Calculated properties

According to r2SCAN+rVV10//rev-vdW-DF2, the reaction CO2* → CO* + O* on Ir(211) precovered with 9.1 O per nm² (1.09 nm² cell) (remark: not checked against measurements; the layer rearranges into a higher form than its reference, and a lower one may exist; the layer has a lower arrangement that the search missed; the search may have missed a lower arrangement of the layer) has a reaction energy (each species adsorbed separately) of 0.17 eV.